Calculated properties

Within PBE0-D3(BJ), the gas-phase reaction InHF2 → InHF + F is found to have a d(In-F) to the leaving ligand in the reactant of 1.935 angstrom, a total Mayer-Wiberg bond order to the leaving ligand of 0.65, a relaxed force constant of the breaking bond of 343 N/m, a total Bader charge of the departing ligand in the reactant complex of -0.72 e and an electronic dissociation energy to frozen fragments of 466 kJ/mol.
a short-circuited NiAl/KNbO3/NiAl (001) heterostructure with Ni-terminated NiAl and with KNbO3 in the tetragonal P4mm phase (17 cation-containing layers, KO facing the electrodes, NiAl of CsCl type strained into registry with the film, atomically abrupt, monodomain) was studied in LDA on r2SCAN+rVV10 geometries (remark: not checked against measurements; a band edge is near the Fermi level in r2SCAN+rVV10, so carriers may spill into the film), where its out-of-plane electric field in the film (negative when opposite to the polarization) equals -2.3 MV/cm.
Within r2SCAN ΔSCF on r2SCAN+rVV10 geometries, an F atom (bonded to B; one of 2 alike) of intact adsorbed BF3 on bare amorphous InGaZnO4 (coverage 0.86 per nm²) (remark: its lab check passed, but had no case like this; one small patch, and a learned potential made the glass) is found to have a F 1s core ionization energy (relative to the vacuum level of the surface with no adsorbate, calibrated using one experimental peak) of 691.73 eV.
Within ωB97M-V/SMD//B3LYP-D4 with no outer waters, [Ru(C2H3O2)(OH)(H2O)4]⁺ in aqueous solution (octahedral, doublet, ligand bound by 1 carboxyl O; ligand, in any protonation state: acetate) (remark: a structure keeps a stray imaginary mode) is found to have a net atomic charge of ruthenium from intrinsic atomic orbitals of 1.34 e, an intrinsic atomic orbital charge on the acetate ligand of -0.55 e, a ⟨q_IAO⟩ of the H₂O ligands of 0.17 e, an IAO charge on the hydroxide ligand of -0.47 e, an intrinsic atomic orbital (IAO) charge of the most positive hydrogen of 0.446 e and a Ru spin population of 0.85.
SiN(CH3)2 on (110)-oriented tetragonal MoSi2 with a mixed Mo/Si terminating layer was studied in optB88-vdW//rev-vdW-DF2 (remark: the same calculation in rev-vdW-DF2 missed its lab check), where its formation energy referenced to gas-phase CH4, NH3, SiH4 and H2 equals 0.55 eV.
An In atom (bonded to 3 C, and to O of the surface) of intact adsorbed InMe3 on bare monoclinic HfO2(-111) (coverage 0.76 per nm²) was studied in HSE06 ΔSCF on r2SCAN+rVV10 geometries (remark: not checked against measurements), where its core-level shift (CLS) of In 3d5/2 relative to indium coordinated by 3 C in a free trimethylindium molecule equals -1.40 eV.
amorphous gallium zinc oxide (Ga:Zn = 1:5 in atomic ratio) with interstitial oxygen (mean over sites, Fermi level at the conduction band minimum, against ½O2) was studied in HISS (remark: a learned potential made the glass; not checked against measurements, and a related check on crystals missed), where its charged-state formation energy (q = 0) equals 0.70 eV and its charged-state formation energy (q = -2) equals -2.36 eV.
polar orthorhombic (Pca21) ZrO2 with Si on 6.25% of the cation sites, with the dopants filling adjacent cation planes in turn, normal to the polar phase's b axis (stress-free, Zr30Si2O64 cell, single domain, axis 1 the long one and 3 along the polarization as counted from fluorite) was studied in DFT (PBEsol) (remark: not checked against measurements), where its piezoelectric tensor component d33 equals -4.5 pm/V, its piezoelectric tensor component d31 equals -3.2 pm/V, its piezoelectric tensor component d32 equals -2.3 pm/V, its piezoelectric tensor component d15 equals -4.2 pm/V, its piezoelectric tensor component d24 equals 12.7 pm/V and its film piezoelectric modulus d33,f under substrate clamping, along c equals -6.14 pm/V.
The reaction H(g) → H(surface) on rearranged clean β-Ga2O3(010) + 14.6 H(ads) per nm² (lateral cell area of 1.37 nm²) was studied in HSE06//r2SCAN+rVV10 (remark: not checked against measurements; a rebuilt layer, which a real surface needn't reach), where its mean energy of reaction for building up this coverage from zero equals -2.65 eV.
Within DFT (r2SCAN), GaN [No. 186] (hexagonal wurtzite, hydrostatic pressure held at 8 GPa, stretched along [2-1-10], other stresses kept at their hydrostatic values, stress and strain zeroed after pressurization) is found to have a separation of the gallium–nitrogen neighbours most extended by the load at 0% applied tensile strain of 1.924 angstrom, a separation of the gallium–nitrogen neighbours most extended by the load at 1% applied tensile strain of 1.929 angstrom, a separation of the gallium–nitrogen neighbours most extended by the load at 2.5% applied tensile strain of 1.936 angstrom, a separation of the gallium–nitrogen neighbours most extended by the load at 5% applied tensile strain of 1.950 angstrom, a separation of the gallium–nitrogen neighbours most extended by the load at 7.5% applied tensile strain of 1.966 angstrom and a separation of the gallium–nitrogen neighbours most extended by the load at 10% applied tensile strain of 1.982 angstrom.
Within r2SCAN+rVV10, a Cl atom (in Cl2HSi; bonded to Si, and to W of the surface) of reacted SiHCl3 (split into Cl2HSi (on W) and Cl (on W)) on adsorbate-free W(110) (0.88 nm⁻² coverage) (remark: other products may be lower) is found to have a chlorine–silicon bond length of 2.29 angstrom, a Cl–W bond length to the surface of 2.58 angstrom and a height z (z = 0 at the top heavy atom of the adsorbate-free surface) of 2.7 angstrom.
Within r2SCAN with half a core hole, the mean spectrum of 8 random O atoms in amorphous 2:1:2 indium-gallium-zinc oxide (quenched structure 3, no defects, broadening of 1 eV, energy axis shifted so the ZnO peak matches experiment) (remark: not checked against measurements; a learned potential made the glass) is found to have an absorption cross-section at the only O K-edge peak of 1.03 Mb.
A gain peak (mostly the antisymmetric C-H stretch of CH2 bonded to C and N) in the infrared difference spectrum (after less before, reacting groups only, field normal to the surface, 20 cm-1 line width) of the step Hf(NEtMe)4 → Hf(NEtMe)3* + NEtMe* on adsorbate-free β-Si3N4(0001) surface (lateral cell size 1.5 nm²) was studied in r2SCAN+rVV10 (remark: such values missed their lab check in r2SCAN+rVV10; the product may have lower forms), where its harmonic vibrational wavenumber ν̃ equals 2925 cm-1.
A Cl atom (bonded to Hf; one of 2 alike) of intact adsorbed HfCl4 on clean InP(110) (0.68 nm⁻² coverage) was studied in r2SCAN+rVV10, where its chlorine–hafnium bond length equals 2.35 angstrom and its height z (z = 0 at the top heavy atom of the adsorbate-free surface) equals 2.9 angstrom.
Within r2SCAN-D4//ωB97X-D3(BJ), cleavage of the ReF3–F bond in gas-phase ReF4 (remark: not checked against measurements) is found to have a bond dissociation energy at 0 K of 4.88 eV.
Intact adsorbed BCl3 on adsorbate-free Rh(111) (1.01 nm⁻² coverage) was studied in r2SCAN on r2SCAN+rVV10 geometries (remark: at best metastable, as a reacted form is lower), where its surface work function in the presence of the adsorbate equals 5.07 eV.
A C atom (bonded to 3 H and C; one of 2 alike) of intact adsorbed 3-hexyne on Mo(110), with half a layer of O in threefold hollows (2×1) (coverage 0.89 per nm²) was studied in PBEsol ΔSCF on r2SCAN+rVV10 geometries (remark: not checked against measurements; a bond of the surface opens), where its core-level C 1s binding-energy shift (relative to C bonded to 3 H and C in gaseous hexyne, after adding the adsorbate-free surface's work function) equals -1.06 eV.
the reaction SiN(C(CH3)(NCH3))(CH3)* → Me-amd* + Si* on Si-terminated CoSi2(111) (Me-amd: N,N'-dimethylacetamidinate) was studied in r2SCAN+rVV10//rev-vdW-DF2 (remark: the same calculation in rev-vdW-DF2 missed its lab check), where its forward activation barrier from the adsorbed reactant equals 2.10 eV.
The reaction [C6H14Si]H* + RuO4 → [C6H14Si]ORuO2(OH)* at a full inhibitor layer of butyl(dimethylamino)dimethylsilane (bound by SiMe2(nBu)(NMe2) + H* → SiC6H15* + C2H7N; 2.1 per nm²) on amorphous SiO2 surface with an OH density of 4.1 nm⁻² (lateral cell area: 1.45 nm²) was studied in rev-vdW-DF2//r2SCAN+rVV10 (remark: not checked against measurements; one patch of a glass that a learned potential made; the slab has a lower form), where its saddle-point energy relative to the isolated reactants equals 0.51 eV, its activation barrier relative to the adsorbed state equals 1.01 eV and its adsorbed-product state energy with respect to the isolated reactants equals -0.90 eV.
tBuOH adsorbed on bare Ru(0001) (coverage 0.99 per nm², intact) was studied in r2SCAN+rVV10 (remark: this method missed its lab check), where its E_slab+ads − E_slab − E_ads,free equals -1.10 eV.
Within DFT (PBEsol), the 180° ferroelectric domain wall parallel to (010) in the polar orthorhombic (Pca2_1) phase of ZrO2 (locally Pbca wall with reversed tetragonal pattern and polar layers in register, biaxial strain +2% across the polar axis) (remark: not checked against measurements) is found to have a DW energy of 25 mJ/m², a domain-wall migration barrier for a one-step shift of the whole wall, with O staying in its cation tetrahedron of 528.6 mJ/m² and a change of P across the DW, with O remaining inside its cation tetrahedron of 93.1 μC/cm2.
C_O in a stack of (010)-oriented m-ZrO2 between (001)-oriented TiN electrodes (3.1 Å from the electrode's outer plane at interface 1, in the monoclinic ZrO2, at a site bonded to 1 Ti + 2 Zr, 9.2×10¹³ per cm²) was studied in hybrid DFT (HSE06) (remark: one site in one model; the defect moves or rebonds away from this site; includes a wider rearrangement of the stack; not checked against measurements), where its defect formation energy at the Fermi energy of the electrode relative to graphite and O2 molecules equals 5.90 eV.
bond cleavage in Mo(NH3)Cl* yielding Mo(NH3)* and Cl* on the Mo/N-terminated (001) facet of β-phase Mo2N was studied in RPBE//rev-vdW-DF2 (remark: this method puts whole depositions too far uphill), where its reaction energy for separately adsorbed reactants and products equals 0.29 eV.
An In atom (bonded to 5 O at 2.05 to 2.35 Å) in amorphous 1:3:6 indium-gallium-zinc oxide (pristine, quenched model 1) was studied in r2SCAN with semicore states (remark: such values missed their lab check, which had only other elements; a learned potential made the glass), where its indium-115 quadrupolar coupling C_Q equals 259 MHz.